DFT results

At the DFT-PBEsol level, the (100) surface of CaPdAlSi2 (space group I-4m2) (8.1 Å film) (remark: doubtful) shows a density of states within about 0.2 eV of the Fermi level of 0.353 states/eV per atom. According to DFT-r2SCAN, the (010) facet of TaO2 (space group P21/c) (7.2 Å thin film) has an ionization potential of 4.4 eV. According to AM05, a neutral palladium-site vacancy (next to 8 Pd and 4 Ti) in ScTiPd6 (space group P4/mmm) (cell size N_atoms = 32) (remark: doubtful) has a density of states within about 0.4 eV of the Fermi level of 0.514 states/eV per atom. At the rMS-RPBEl level, the (100) facet of CaMg5Ag2 (space group Immm) (7.2 Å thin film) shows a work function of 3.3 eV. At the MACE-MPA-0 (machine-learned potential) level, Ca2YAg (space group P4mm) shows an energy of formation of -0.1 eV per atom. According to DFT-HSE06, antimony-site germanium in La3SbO3 (space group C2/m) (with 25% germanium) has a theoretical gap between filled and empty levels of 0.000 eV. According to DFT-r2SCAN, ordered Sn0.5Ge0.125Si0.375 (space group Amm2) has a theoretical widest gap near the Fermi level of 0.217 eV and a theoretical gap between filled and empty levels of 0.217 eV. At the DFT-r2SCAN level, tungsten-site vanadium in monoclinic WP2 (1 in every 12 substituted) shows a density of states within about 0.4 eV of the Fermi level of 0.322 states/eV per atom. At the DFT-r2SCAN level, the (010) facet of SrLa5Ag6 (space group Cmmm) (8.0 Å thin film) shows a mean distance to the nearest neighbour of 3.209 Å, a distance between the film's outermost nuclei of 5.514 Å and a shortest distance between two atoms of 3.145 Å. At the MACE-MPA-0 (machine-learned potential) level, Rh2Ga2Ge (space group P-3m1) shows a volume of 16 Å³ per atom. At the EAM (force field) level, the (110) facet of Pt2Au (space group I4/mmm) (4.0 Å thin film) shows a surface energy of 1.1 J/m². According to DFT (LDA), FeCr2Se4 (space group C2/m) has a net moment of 1.3 μB per atom. According to vdW-DF3-opt1, aluminum-site lithium in CsCl-type IrAl (1 in every 16 substituted) has a density of states within about 0.4 eV of the Fermi level of 0.144 states/eV per atom. At the DFT-HSE06 level, the (0001) facet of AmCl3 (space group P63/m) (4.1 Å thin film) (remark: doubtful) shows a theoretical band gap of 2.7 eV. At the DFT-r2SCAN level, the (100) facet of NiAg2Zn5 (space group I4/mmm) (10.0 Å thin film) shows a surface energy of 1.2 J/m². At the DFT-HSE06 level, AgInSSe (space group I212121) shows a lattice constant a of 5.971 Å, a lattice constant b of 6.099 Å and a lattice constant c of 11.62 Å.